Calculated properties

Y4SnPTe2 (P2/m), neutral P vacancy, 32-atom cell by r²SCAN => average outward displacement of the defect's nearest neighbors 0.153 Å, largest host-atom relaxation distance 0.162 Å
orthorhombic Mn₃Fe₂Co₃ (Pmm2) by PBEsol (remark: doubtful) => energy relative to the composition-weighted average of Mn₃Fe₅ and Mn₃Co₅ in their Pmm2 forms 1.102 meV/atom, Voigt-Reuss-Hill Poisson ratio ν_VRH 0.245, polycrystalline longitudinal elastic wave velocity vl 7.282 km/s, shear sound speed (polycrystalline) 4.229 km/s, Debye temperature from elastic constants 647.5 K
(010) orthorhombic Li₂O surface (Pnma), 7.7 Å film by PBEsol => EA 1.2 eV
MgHgSe2 (Pna21), (100) surface, 14.8 Å film by HSE06 => mean nearest-neighbour distance 2.560 Å, z_max − z_min of the slab's atomic positions 12.91 Å, shortest nearest-neighbor distance 2.470 Å
monoclinic Ga₂Al₅PAs₆ (Cm), neutral Ga on the Al site (Ga_Al) (site 5 of 5), 28-atom cell by HSE06 => average outward displacement of the defect's nearest neighbors 0.004 Å, largest host-atom relaxation distance 0.004 Å
Ag2Sn2SiGe3Te8 (C2/m) by SevenNet-l3i5 (machine-learned potential) => formation enthalpy -0.1 eV per atom
(101̄1) rhombohedral Ti₄Ir₂Co surface (R3̄m), 10.9 Å film by LDA (remark: doubtful: it includes the strain energy of another functional's geometry) => surface formation energy 2.5 J/m2
trigonal ZrTi₄S₁₀ (P3̄m1), neutral O in an interstitial position (Oᵢ), 45-atom cell, from the pure elements by HSE06+D3(BJ) (remark: doubtful: it includes the strain energy of another functional's geometry) => defect formation energy -0.9 eV
monoclinic HfZr₃Mo₄Si₄ (Pm) by PBEsol => mean atomic volume 16 A^3/atom
SnSi3CGe3 (Pmm2), N substituting for C, 1 in 4 by SOGGA => electronic density of states near the Fermi level (within about 0.4 eV) 0.175 states/eV per atom
LaIr2Al2 (P4/nmm), (100) surface, 8.5 Å film by MS-B86bl => electronic density of states near the Fermi level (within about 0.2 eV) 0.589 states/eV per atom
SrSnO3 (Imma), Ag substituting for Sn, 25% Ag by r²SCAN => total spin moment ms of the cell 0.997 Bohr magnetons, maximum site-projected spin moment 0.375 Bohr magnetons
(110) tetragonal Sc₃CoCu₂ surface (P4/mmm), 8.9 Å film by r²SCAN => surface formation energy 1.5 J/m2
rock-salt TiC (Fm-3m) by MACE-MPA-0 (machine-learned potential) => compression modulus 275 GPa [lab value: bulk modulus = 242 GPa (rock-salt)]
monoclinic Gd₂Si₂O₇ (P2₁/c), neutral O-site vacancy (V_O) (site 4 of 4), 44-atom cell, from the pure elements by SOGGA (remark: doubtful: it includes the strain energy of another functional's geometry) => defect formation energy 5.9 eV
tetragonal K₂NaNbO₄ (I4̄) by rMGGAC => computed largest energy gap near the Fermi level 4.858 eV, computed HOMO-LUMO gap 4.858 eV
MgGa2 (I4/mmm), (110) surface, 4.3 Å film by PBEsol (remark: doubtful) => electronic density of states near the Fermi level (within about 0.2 eV) 0.461 states/eV per atom
Ba2GeBi5 (I4mm), neutral Bi vacancy (5-fold site), 32-atom cell by TPSS => electronic density of states near the Fermi level (within about 0.4 eV) 0.489 states/eV per atom
(100) triclinic SnHgS₂ surface (P1̄), 11.2 Å film by LDA => vacuum work function 5.4 eV
triclinic Li₃IrO₄ (P1̄), neutral Li-site vacancy (V_Li) (site 2 of 2), 32-atom cell by r²SCAN => maximum site-projected spin moment 0.930 Bohr magnetons
Cu2Ga2SeTe3 (C2), Pb substituting for Ga, 1 in 8 by PBEsol+D3(BJ) (remark: doubtful: it includes the strain energy of another functional's geometry) => substitution energy E_sub 1.3 eV
monoclinic CoPdAs₆ (C2/m) by MACE-MPA-0 (machine-learned potential) => formation enthalpy -0.2 eV per atom
triclinic In₈PoS₇Se₄ (P1), middle pair by r²SCAN => E(pair) − E(isolated defects) 0.014 eV
orthorhombic Ir₂Si (Pnma), Si-site Ge (Ge_Si), 1 in 8 by r²SCAN => a-axis lattice constant 5.294 Å, b-axis length 3.995 Å, c lattice constant 7.686 Å, mean distance between the dopant and its 7 nearest neighbours 2.517 Å, volume change per atom 0.738 %